1. UAl3 (space group Pm-3m), uniaxial strain ∥ [001]: +2.25%: r2SCAN (remark: not the ground state; doubtful) minimum optical phonon frequency ω_min at the Γ point (imaginary modes negative) 155.3 1/cm
2. C10H6Se2 (space group P-1), at 1 GPa: HSE06+D3 calculated bandgap energy 2.92 eV
3. V2MoO8 (space group Cmm2), uniaxial strain ∥ [100]: -1.5%: HSE06 calculated bandgap energy 2.14 eV
4. Ag2Cu2O3 (space group I41/amd): MACE-MPA-0 (machine-learned potential) E_f -0.47 eV/atom